PET-MAD-S 1.6 (machine-learned potential) run on Hg2Zn2Se3Te in Cm, no. 8, +1.2% biaxial strain in the (001) plane finished: atomic volume = 27.8 Å^3/atom
BEEF-vdW run on Ir4In4AlB in C2/m, no. 12 finished: enthalpy of formation = -0.28 eV atom⁻¹
EAM (force field) run on Ta3Co in P4/mmm, no. 123 finished: wavenumber of the lowest-lying optical phonon at the Brillouin zone centre (negative if imaginary) = 99.60 cm-1
rev-vdW-DF2 run on AuPt in P-6m2, no. 187 finished: electronic density of states near the Fermi level (within about 0.2 eV) = 1.397 states/eV per atom, ⟨vF⟩ = 2.798 10⁵ m/s